Simulation summary

According to DFT-r2SCAN, the Pt 4f core level of Pt3Ni (Cmmm, No. 65) (reference: platinum, in space group 225) has a binding energy E_B (E_F = 0) of 71.39 eV, a chemical shift of the core level of 0.32 eV, a ΔBE (initial-state contribution) of 0.10 eV and a screening contribution to ΔE_B of 0.22 eV. According to DFT-r2SCAN, the Se 3d core level of rock-salt GeSe (reference: 2H-NbSe2, in space group 194) has a binding energy E_B (E_F = 0) of 54.59 eV, a chemical shift of the core level of 1.49 eV, a ΔBE (initial-state contribution) of 1.27 eV and a screening contribution to ΔE_B of 0.22 eV. According to DFT-r2SCAN, the Sb 3d core level of La2Sb (I4/mmm, No. 139) (reference: antimony, in space group 166) has a binding energy E_B (E_F = 0) of 527.43 eV, a chemical shift of the core level of -0.77 eV, a ΔBE (initial-state contribution) of -1.00 eV and a screening contribution to ΔE_B of 0.23 eV. At the DFT-HSE06 level, the Ba 3d5/2 core level of antiperovskite Ba3SnO (Pm-3m) (remark: The crystal has few states at the Fermi level, so the lifted electron may raise that level in the supercell, and the energy with it. In r2SCAN such crystals' lines lay up to 0.8 eV above those with the electron taken out) shows a binding energy E_B (E_F = 0) of 776.33 eV. According to DFT-r2SCAN, the In 3d core level of In3Te4 (R-3m) (reference: indium, in space group 139) has a binding energy E_B (E_F = 0) of 444.03 eV, a chemical shift of the core level of 0.13 eV, a ΔBE (initial-state contribution) of 0.09 eV and a screening contribution to ΔE_B of 0.03 eV. At the DFT-r2SCAN level, the Zr 3d core level of ZrGe2 (Cmcm, No. 63) (reference: zirconium, in space group 194) shows a binding energy E_B (E_F = 0) of 179.51 eV, a chemical shift of the core level of 0.71 eV, a ΔBE (initial-state contribution) of 0.60 eV and a screening contribution to ΔE_B of 0.11 eV. According to DFT-r2SCAN, the Zr 3d core level of Ga16Pt7Zr6 (Fm-3m, No. 225) (reference: zirconium, in space group 194) has a binding energy E_B (E_F = 0) of 179.49 eV, a chemical shift of the core level of 0.69 eV, a ΔBE (initial-state contribution) of 0.75 eV and a screening contribution to ΔE_B of -0.06 eV. At the DFT-r2SCAN level, the Al 2p core level of B2 CoAl (Pm-3m) (reference: aluminium, in space group 225) shows a binding energy E_B (E_F = 0) of 72.11 eV, a chemical shift of the core level of -0.59 eV, a ΔBE (initial-state contribution) of -1.17 eV and a screening contribution to ΔE_B of 0.58 eV. At the DFT-r2SCAN level, the Ni 2p core level of HfNiGe (Pnma) (reference: NiAl, in space group 221) shows a binding energy E_B (E_F = 0) of 852.78 eV, a chemical shift of the core level of -0.02 eV, a ΔBE (initial-state contribution) of 0.09 eV and a screening contribution to ΔE_B of -0.11 eV. At the DFT-r2SCAN level, the As 3d core level of VMnAs (P4/nmm) (reference: arsenic, in space group 166) shows a binding energy E_B (E_F = 0) of 41.15 eV, a chemical shift of the core level of -0.55 eV, a ΔBE (initial-state contribution) of -0.58 eV and a screening contribution to ΔE_B of 0.03 eV. According to DFT-r2SCAN, the Ge 3d core level of Ta5Ge3 (I4/mcm) (reference: germanium, in space group 227) has a binding energy E_B (E_F = 0) of 28.99 eV, a chemical shift of the core level of -0.37 eV, a ΔBE (initial-state contribution) of -0.14 eV and a screening contribution to ΔE_B of -0.23 eV. According to DFT-r2SCAN, the C 1s core level of Y4C5 (Pbam, No. 55) (reference: graphite, in space group 194) has a binding energy E_B (E_F = 0) of 282.29 eV, a chemical shift of the core level of -2.11 eV, a ΔBE (initial-state contribution) of -0.82 eV and a screening contribution to ΔE_B of -1.29 eV. According to DFT-HSE06, the Al 2p3/2 core level of AlGa3Ca (I4mm, No. 107) has a binding energy E_B (E_F = 0) of 72.72 eV. According to DFT-r2SCAN, the Cr 2p core level of Au4Cr (I4/m, No. 87) (reference: chromium, in space group 229) has a binding energy E_B (E_F = 0) of 572.79 eV, a chemical shift of the core level of -1.47 eV, a ΔBE (initial-state contribution) of -2.03 eV and a screening contribution to ΔE_B of 0.56 eV. According to DFT-HSE06, the Sc 2p3/2 core level of Sc2Sr2Si2O (I4/mmm, No. 139) (remark: The crystal has few states at the Fermi level, so the lifted electron may raise that level in the supercell, and the energy with it. In r2SCAN such crystals' lines lay up to 0.8 eV above those with the electron taken out) has a binding energy E_B (E_F = 0) of 398.46 eV. At the DFT-r2SCAN level, the Al 2p core level of Al4Sr (I4/mmm, No. 139) (reference: aluminium, in space group 225) shows a binding energy E_B (E_F = 0) of 72.28 eV, a chemical shift of the core level of -0.42 eV, a ΔBE (initial-state contribution) of -0.37 eV and a screening contribution to ΔE_B of -0.04 eV.